{"formula": "Sn-doped InAlP2 (P-4m2, 6.25% of In sites substituted, 6.8×10²⁰ cm⁻³)", "case": "ordered alloy, periodic array of neutral dopants, at the undoped r2SCAN lattice, no spin-orbit coupling", "xc": "LAK on r2SCAN geometries", "remark": "not checked against measurements; its carriers are neither clearly free nor bound", "undoped-host energy of the Γ–Z conduction valley 0.21 of the way from Γ toward Z, measured from the CBM [eV]": 0.137, "shift on doping of the conduction valley located 0.21 of the way from Γ to Z relative to the conduction band minimum [eV]": -0.003, "ER − Ec in the undoped host [eV]": 0.323}